{"formula": "AbA/CaC/AcA/CaC/AbA-stacked 5-layer MoS2", "case": "sites lettered from the bottom, anions in capitals", "xc": "r2SCAN+rVV10", "remark": "not checked against measurements", "valence band edge Ev at the zone centre relative to the vacuum above the top surface [eV]": -5.577, "projected weight of the highest-energy valence band state on layer 1 from the bottom [%]": 8, "projected weight of the highest-energy valence band state on layer 2 from the bottom [%]": 26, "projected weight of the highest-energy valence band state on layer 3 from the bottom [%]": 33, "projected weight of the highest-energy valence band state on layer 4 from the bottom [%]": 26, "projected weight of the highest-energy valence band state on layer 5 from the bottom [%]": 8}
{"formula": "bilayer of α-In2Se3-type Ga2S3 (fourfold side down) in AbBcA CaAbC stacking", "case": "sites lettered from the bottom, anions in capitals", "xc": "rev-vdW-DF2 with spin-orbit coupling", "remark": "not checked against measurements", "valence-band maximum (VBM) aligned to the vacuum above the slab (at a fraction 0.31 of the Γ→M line) [eV]": -6.959, "projected weight of the highest-energy valence band state on layer 1 from the bottom [%]": 0.00, "projected weight of the highest-energy valence band state on layer 2 from the bottom [%]": 100, "conduction band minimum at Γ relative to the top vacuum level [eV]": -6.639, "layer-projected weight of the conduction band minimum (CBM) on layer 1 from the bottom [%]": 97, "layer-projected weight of the conduction band minimum (CBM) on layer 2 from the bottom [%]": 3}
{"formula": "5-layer stack of WS2 in AbA BcB CaC BcB CbC stacking", "case": "sites lettered from the bottom, anions in capitals", "xc": "DFT-LDA", "remark": "not checked against measurements", "Ev vs. top-surface vacuum level [eV]": -5.246, "E_CBM − E_vac (top side) [eV]": -4.303}
{"formula": "polar α-In2Se3-type monolayer Al2Se3 covered with a monolayer of MoS2", "case": "2×2 on √3×√3 cells, rotated by 30°, the polar layer strained to fit, the polar layer's dipole towards MoS2, which lies on its fourfold side", "xc": "r2SCAN+rVV10", "remark": "not checked against measurements", "valence band maximum relative to the vacuum above (at 0.29 of the way from Γ to K in the supercell's folded zone) [eV]": -4.743, "projected weight of the highest-energy valence band state on layer 1 from the bottom [%]": 100, "projected weight of the highest-energy valence band state on layer 2 from the bottom [%]": 0.00, "conduction band minimum relative to the vacuum above (at K in the supercell's folded zone) [eV]": -4.383, "layer-projected weight of the conduction band minimum (CBM) on layer 1 from the bottom [%]": 0.00, "layer-projected weight of the conduction band minimum (CBM) on layer 2 from the bottom [%]": 100}